At the r2SCAN level, a C vacancy near the interface of SiO2 on 4H-SiC(11-20) (0.8 Å into the 4H-SiC from interface 2, at a site bonded to 1 O + 3 Si) (remark: one site in one model; one charge is only metastable; not converged with the cell's size; a charge may be bound only by the small cell; an unsure charge correction; the same calculation in HSE06 missed its lab check) shows an E_t − E_v (-3/-4), 4H-SiC of 2.73 eV.